DFT results

According to one-shot HSE06 on r²SCAN+rVV10 orbitals and geometries, bulk antipolar orthorhombic (Pbca) HfO2 (remark: not checked against measurements) has an E − E(bulk monoclinic P21/c) of 56.9 meV per cation.